Calculated properties

bare RuAl(110), ordered monolayer of the thiol C6H5F9S (R-SH → RS* + ½ H2, R = 1H,1H,2H,2H-perfluorohexyl), 2.28 molecules per nm², 2 per cell
functional: optB88-vdW on rev-vdW-DF2 geometries
remark: this kind of calculation missed its lab check; r2SCAN+rVV10's magnetism here may be an artefact; such changes were mostly too negative; noisy by about 0.05 eV
change in work function after coating (Δφ): 0.00 eV

hydroxylated α-Al2O3(1-102) with 4.1 μ1-OH and 4.1 bridging OH per nm², ordered monolayer of the aminosilane C14H16F17NSi (O-H* + R-SiMe2(NMe2) → O-SiMe2R* + HNMe2, R = 1H,1H,2H,2H-perfluorodecyl), surface density 2.05 molecules per nm², 1 in each cell
functional: r2SCAN+rVV10 on rev-vdW-DF2 geometries
remark: this kind of calculation missed its lab check; such changes were mostly too negative
ΔΦ (vacuum level shift, no band bending): 0.54 eV

clean AlN(10-10), ordered monolayer of the phosphonic acid C11H23O3P (R-PO(OH)2 → RPO3H* + H*, R = undec-10-enyl, H* on a surface anion), surface density 3.24 molecules per nm², 1 in each cell
functional: r2SCAN+rVV10 on rev-vdW-DF2 geometries
remark: this kind of calculation missed its lab check; such changes were mostly too negative; protons moved, so the layer isn't quite the equation's product
ΔΦ (vacuum level shift, no band bending): 1.05 eV

monoclinic HfO2(-111), hydroxylated with 2.3 singly coordinated (terminal) OH and 2.3 bridging OH per nm², ordered monolayer of the aminosilane C14H16F17NSi (O-H* + R-SiMe2(NMe2) → O-SiMe2R* + HNMe2, R = 1H,1H,2H,2H-perfluorodecyl), surface density 2.29 molecules per nm², 1 in each cell
functional: optB88-vdW on rev-vdW-DF2 geometries
remark: this kind of calculation missed its lab check; such changes were mostly too negative
ΔΦ (vacuum level shift, no band bending): 0.84 eV

bare Au(111), ordered monolayer of the carboxylic acid C12H24O3 (R-COOH → RCOO* + ½ H2, R = 11-hydroxyundecyl), 4.58 molecules per nm², 1 per cell
functional: r2SCAN+rVV10 on rev-vdW-DF2 geometries
remark: this kind of calculation missed its lab check; such changes were mostly too negative; without the herringbone reconstruction
change in work function after coating (Δφ): -0.39 eV

adsorbate-free hexagonal-phase La2O3(0001), ordered monolayer of the phosphonic acid C10H6F17O3P (R-PO(OH)2 → RPO3H* + H*, R = 1H,1H,2H,2H-perfluorodecyl, H* on a surface anion), surface density 2.99 molecules per nm², 2 in each cell
functional: rev-vdW-DF2
remark: this kind of calculation missed its lab check; such changes were mostly too negative; protons moved, so the layer isn't quite the equation's product; includes a rearrangement of the surface
ΔΦ (vacuum level shift, no band bending): 1.19 eV

bare tetragonal W2N(001), of the β-Mo2N type, ordered monolayer of the amine C12H27N (R-NH2 → RNH2*, R = dodecyl), 3.64 molecules per nm², 2 per cell
functional: BEEF-vdW on rev-vdW-DF2 geometries
remark: this kind of calculation missed its lab check; such changes were mostly too negative
change in work function after coating (Δφ): -2.22 eV

H-passivated Ge(100)-2×1 surface with H–Ge–Ge–H dimers, ordered monolayer of the alkene C8H3F5 (Ge-H* + R-CH=CH2 → Ge-CH2CH2R*, R = pentafluorophenyl), surface density 3.13 molecules per nm², 2 in each cell
functional: rev-vdW-DF2
remark: this kind of calculation missed its lab check; such changes were mostly too negative
ΔΦ (vacuum level shift, no band bending): 0.59 eV

clean TiN(100), ordered monolayer of the phosphonic acid C6H6F9O3P (R-PO(OH)2 → RPO3H* + ½ H2, R = 1H,1H,2H,2H-perfluorohexyl), surface density 2.8 molecules per nm², 1 in each cell
functional: BEEF-vdW on rev-vdW-DF2 geometries
remark: this kind of calculation missed its lab check; such changes were mostly too negative
change in work function after coating (Δφ): 0.65 eV

wurtzite ZnO, clean (10-10) surface, ordered monolayer of the carboxylic acid C13H10O2 (R-COOH → RCOO* + H*, R = biphenyl-4-yl, H* on a surface anion), surface density 3.98 molecules per nm², 2 in each cell
functional: rev-vdW-DF2
remark: this kind of calculation missed its lab check; such changes were mostly too negative
ΔΦ (vacuum level shift, no band bending): -1.28 eV

adsorbate-free β-phase Ga2O3(010), ordered monolayer of the thiol C10H5F17S (R-SH → RS* + H*, R = 1H,1H,2H,2H-perfluorodecyl, H* on a surface anion), surface density 1.46 molecules per nm², 1 in each cell
functional: optB88-vdW on rev-vdW-DF2 geometries
remark: this kind of calculation missed its lab check; such changes were mostly too negative
ΔΦ (vacuum level shift, no band bending): -0.94 eV

pristine Ni(111), ordered monolayer of the carboxylic acid C12H24O2 (R-COOH → RCOO* + ½ H2, R = undecyl), surface density 4.81 molecules per nm², 1 in each cell
functional: optB88-vdW on rev-vdW-DF2 geometries
remark: this kind of calculation missed its lab check; such changes were mostly too negative; noisy by about 0.05 eV
change in work function after coating (Δφ): -1.42 eV